First-principles data

- NiV2S4 (C2/m, No. 12), (40-1) facet, S-terminated, with V beneath: r2SCAN sphere-integrated magnetisation of the outermost vanadium atoms 1.29 Bohr magnetons, sphere-integrated magnetisation of the outermost nickel atoms 1.07 Bohr magnetons